{"compound": "La3InTe2", "space_group": "Immm", "method": "r²SCAN+rVV10", "nearest neighbours (La–In) [Å]": 3.25, "nearest neighbours (La–Te) [Å]": 3.25}
{"compound": "Sr3CdO4", "space_group": "Cmmm", "method": "r2SCAN meta-GGA", "nearest neighbours (Cd–O) [Å]": 2.48, "nearest neighbours (Sr–O) [Å]": 2.52}
{"compound": "MgAg6Al", "space_group": "P-6m2", "method": "r2SCAN meta-GGA", "nearest neighbours (Ag–Ag) [Å]": 2.85, "nearest neighbours (Ag–Al) [Å]": 2.88, "nearest neighbours (Mg–Ag) [Å]": 2.88}
{"compound": "Na4Ca2SiP4", "space_group": "Cc", "method": "r2SCAN meta-GGA", "nearest neighbours (Si–P) [Å]": 2.25, "nearest neighbours (Na–P) [Å]": 2.81, "nearest neighbours (Ca–P) [Å]": 2.89}